DFT results

PBE gives Si$_{6}$CSn$_{2}$Ge$_{3}$ (Cm, monoclinic) a mean density of states in a window of roughly ±0.4 eV centred on E$_{F}$ of 0.183 states/eV per atom. revPBE predicts that K$_{Ba}$ in ordered Ba$_{0.5}$Sr$_{0.5}$ (Pm$\bar{3}$m, cubic) (1 of 16 replaced) has a mean density of states in a window of roughly ±0.4 eV centred on E$_{F}$ of 1.112 states/eV per atom. WC predicts that CsCl-type RhAl has a mean density of states in a window of roughly ±0.4 eV centred on E$_{F}$ of 0.302 states/eV per atom. PBEsol gives La3AlC (Pm-3m) a mean density of states in a window of roughly ±0.4 eV centred on E$_{F}$ of 0.785 states/eV per atom. PBE+D3(BJ) gives Al substituting for Ge in SnGeSe4 (P-3m1) (1 in 4) (remark: doubtful) a mean density of states in a window of roughly ±0.4 eV centred on E$_{F}$ of 0.299 states/eV per atom. PBEsol gives Zr$_{4}$Nb$_{2}$CN$_{5}$ (P2/m, monoclinic) (short dopant–dopant distance) a mean density of states in a window of roughly ±0.4 eV centred on E$_{F}$ of 0.335 states/eV per atom. r2SCAN gives Ga$_{Ge}$ in ordered TiTaSi$_{1.5}$Ge$_{0.5}$ (Pm, monoclinic) (1 of 4 replaced) a mean density of states in a window of roughly ±0.4 eV centred on E$_{F}$ of 0.525 states/eV per atom. GFN1-xTB (tight binding) gives Ge2SiC (P3m1) a mean density of states in a window of roughly ±0.4 eV centred on E$_{F}$ of 0.120 states/eV per atom. vdW-DF-cx gives Mn$_{Al}$ (site 2 of 2) in BiRuAl$_{2}$O$_{6}$ (R3, rhombohedral) (dopant: Mn, 12.5%) (remark: doubtful) a mean density of states in a window of roughly ±0.4 eV centred on E$_{F}$ of 0.344 states/eV per atom and a near-E$_{F}$ spin polarization of -49.24 %. PBE gives Pt$_{3}$TeS$_{3}$Se$_{2}$ (Cm, monoclinic) (remark: doubtful) a mean density of states in a window of roughly ±0.4 eV centred on E$_{F}$ of 0.236 states/eV per atom. TPSS gives ordered Au$_{2}$PbAs$_{1.5}$Sb$_{0.5}$ (Cm, monoclinic) a mean density of states in a window of roughly ±0.4 eV centred on E$_{F}$ of 0.380 states/eV per atom. r2SCAN gives NiAs-type SnCu (P6$_{3}$/mmc, hexagonal) a mean density of states in a window of roughly ±0.4 eV centred on E$_{F}$ of 0.280 states/eV per atom. GFN1-xTB (tight binding) gives neutral Ge$_{i}$ in Ge (cell size N$_{atoms}$ = 32) a mean density of states in a window of roughly ±0.4 eV centred on E$_{F}$ of 0.202 states/eV per atom. GFN1-xTB (tight binding) gives a vanadium atom occupying a W lattice site in NbWSe$_{4}$ (P$\bar{6}$m2, hexagonal) (1 of 4 replaced) a mean density of states in a window of roughly ±0.4 eV centred on E$_{F}$ of 0.743 states/eV per atom. r2SCAN gives Pt$_{Ag}$ in AgTa$_{2}$Sb$_{3}$ (P$\bar{4}$m2, tetragonal) (1 of 4 replaced) a mean density of states in a window of roughly ±0.4 eV centred on E$_{F}$ of 0.488 states/eV per atom. PW91 predicts that Be4NiSi (F-43m) (remark: doubtful) has a mean density of states in a window of roughly ±0.4 eV centred on E$_{F}$ of 0.248 states/eV per atom.